DFT results

NiRu4Al5 (P4/mmm), 99Ru Mössbauer spectrum; r²SCAN; average Mössbauer isomer shift (IS) referenced to ruthenium metal: -0.38 mm/s